Computed values

Q: What does DFT-r2SCAN give for La2CoGa [Cmcm]?
A: The electrons per atom (filled shells, La 5d) is 2.3, the band centre from the Fermi level (filled shells, La 5d) is -1.77 eV, the electrons per atom (filled shells, La 4f) is 0.2, the band centre from the Fermi level (filled shells, La 4f) is -1.29 eV, the electrons per atom (filled shells, Co 3d) is 7.9 and the band centre from the Fermi level (filled shells, Co 3d) is -1.88 eV.

Q: What does DFT-r2SCAN give for Fe2InTh2 [No. 65]?
A: The calculated band gap is 0.0 eV.

Task: estimate the DFT-r2SCAN result for MoNb6 [No. 12].
Answer: interband ε2 (0.5 eV) 93, interband ε2 (0.75 eV) 35, interband ε2 (1 eV) 19, interband ε2 (1.25 eV) 17, interband ε2 (1.5 eV) 19 and interband ε2 (2 eV) 23

Task: estimate the r2SCAN+rVV10 result for Ba3Ca3As2P4 [P-62m].
Answer: mean electron effective mass 0.30 electron masses